thermal ALD of Rh on Rh(211) from Rh(EtCp)(chd), then H2O, doses: 10 Pa for 2 s then 100 Pa for 10 s, with 5 s purges, chd: 1,3-cyclohexadiene by a mean-field microkinetic model on rev-vdW-DF2 (worse than guessing on published processes) (remark: this model missed its lab check; every site acts as a step edge in the model; the precursor already loosens a ligand as it lands; the model has no sink for the precursor's carbon, so any that stays limits growth; rests on which adsorbates are assumed to crowd each other; the precursor may go on decomposing, so the real window may end far lower; the film may be impure) → lowest temperature of the ALD window (scanned from 50 to 400 °C) 225 °C
thermal (non-plasma) ALD of MoSi₂ on the Mo/Si-terminated tetragonal MoSi₂(110) surface, MoCl₄ first, then SiH₃N(CH₃)₂, doses: 10 Pa for 2 s then 100 Pa for 10 s, with 5 s purges by a mean-field microkinetic model on optB88-vdW//rev-vdW-DF2 (worse than guessing on published processes) (remark: this model missed its lab check; saturation is unsure, as dense layers rebuild the surface) → lowest temperature of the ALD window (scanned from 50 to 400 °C) 150 °C, highest temperature of the ALD window (scanned from 50 to 400 °C) 175 °C